Simulation summary

wurtzite AlN in P63mc, O on N's site next to Si on Al's site, charge +1, spin 1/2, about Cs symmetry, nucleus: Al with 4 N at 1.88 to 1.91 Å, 2.99 Å from the atom with the most spin, mean of 2 alike by r²SCAN on HSE06 geometries (remark: this charge is never the stable one; the isotropic part lacks core polarization) -> a_iso(²⁷Al) 6.44 MHz, b(²⁷Al) = (A∥ − A_iso)/2 1.16 MHz